Computed values

reaction IrO(MeCp)* → IrO* + (MeCp)* on Ir(100) / r2SCAN+rVV10//rev-vdW-DF2 (remark: the same calculation in rev-vdW-DF2 missed its lab check; an adsorbate's ring lies on the surface, and has nearly left its metal) / activation barrier from the adsorbed reactant 0.15 eV
the reaction Hf(NH2)CpCl* → HfCp(NH)Cl* + H* on Hf/N-terminated HfN(100) / rev-vdW-DF2 (remark: this method missed its lab check; the barrier may be too low, as DFT didn't follow the whole path) / activation barrier from the adsorbed reactant 0.98 eV